According to r2SCAN ΔSCF on r2SCAN+rVV10 geometries, a Xe atom (no bond to the surface) of reacted XeF2 (split into Xe (with no bond to the surface) and 2 × F (on Mg)) on bare (100) face of MgO (coverage 0.71 × 10¹⁴ cm⁻²) (remark: not checked against measurements; other products may be lower) has a Xe 3d5/2 CLS relative to Xe coordinated to 2 F in an isolated XeF2 molecule of -4.45 eV, a Xe 3d5/2 initial-state shift vs. Xe bound to 2 F in XeF2(g) of -3.62 eV and a final-state component ΔE_final of the Xe 3d5/2 shift from Xe bonded to 2 F in XeF2 gas of -0.83 eV.